Calculated properties

Compound & Space group & Method & Lowest zone-centre optic mode frequency (negative when imaginary) [1/cm] \\
\hline
Li$_{2}$NbBiO$_{6}$ & R-3, no. 148 & PBEsol & 126.8 \\
HfZr$_{3}$ & P-6m2, no. 187 & SevenNet-0 (machine-learned potential) & 40.23 \\